Calculations on MoTiSi4 (Amm2) with PBEsol yield a longest Si bond length in the first coordination shell of 2.781 angstrom.
With PBEsol, we obtain for RuCo2NiSi8 (Cmmm) (at 10 GPa) a longest Si bond length in the first coordination shell of 2.922 angstrom and a ΔV/V of -4.687 %.
With r2SCAN, we obtain for SnSi5C2 (Cm) (+3% isotropic strain within the (001) plane) a longest Si bond length in the first coordination shell of 2.433 angstrom and a lattice strain perpendicular to the (001) planes of -1.847 %.
With PBEsol, we obtain for PdTiSi2 (Pmn2_1) a longest Si bond length in the first coordination shell of 3.229 angstrom.
With r2SCAN, we obtain for SnSi3C2Ge2 (Cmm2) (at 7.5 GPa) a longest Si bond length in the first coordination shell of 1.889 angstrom and a ΔV/V of -5.827 %.
With PBE, we obtain for TiZrSi2 (P2_1/m) (+0.5% isotropic strain within the (010) plane) a longest Si bond length in the first coordination shell of 2.879 angstrom and a lattice strain perpendicular to the (010) planes of -0.371 %.
Calculations on SiGe5N8 (Pm) (+1.6% isotropic strain within the (001) plane) with r2SCAN yield a longest Si bond length in the first coordination shell of 1.800 angstrom and a lattice strain perpendicular to the (001) planes of -1.300 %.
Calculations on GeSi5N8 (Pm) (+0.5% isotropic strain within the (010) plane) with PBEsol yield a longest Si bond length in the first coordination shell of 1.763 angstrom and a lattice strain perpendicular to the (010) planes of -0.209 %.
Calculations on GeSi2O6 (C222) (uniaxial [100] strain of +1.6%) with PBE yield a longest Si bond length in the first coordination shell of 1.628 angstrom and an average lateral strain of -0.559 %.
Calculations on Sn4Ge3Si5 (Cm) (+2% biaxial strain in the (010) plane) with LDA yield a longest Si bond length in the first coordination shell of 2.658 angstrom and a lattice strain perpendicular to the (010) planes of -1.059 %.
With PBEsol, we obtain for TaTiSiGe (Pmmm) (-4.5% isotropic strain within the (001) plane) a longest Si bond length in the first coordination shell of 2.990 angstrom and a lattice strain perpendicular to the (001) planes of 5.169 %.
Calculations on Pd2GeSi (Pmc2_1) (-1.5% isotropic strain within the (001) plane) with PBEsol yield a longest Si bond length in the first coordination shell of 2.864 angstrom and a lattice strain perpendicular to the (001) planes of 1.845 %.